- NW in Pm-3m, C_{i} defect, p(CH4) = p(H2) = 1 bar, assuming no compound formation: r²SCAN+rVV10 on rescaled r²SCAN geometries (remark: not checked against measurements; beyond the dilute limit, so only a formal value) base-10 logarithm of the solid solubility of carbon at 800 °C in atoms per matrix atom -0.1
- NiSi2 in Fm-3m, C_{i} defect, p(CH4) = p(H2) = 1 bar, assuming no compound formation: PBEsol on rescaled r²SCAN geometries (remark: not checked against measurements) base-10 logarithm of the solid solubility of carbon at 100 °C in atoms per matrix atom -52.3, base-10 logarithm of the solid solubility of carbon at 400 °C in atoms per matrix atom -26.3, base-10 logarithm of the solid solubility of carbon at 800 °C in atoms per matrix atom -14.0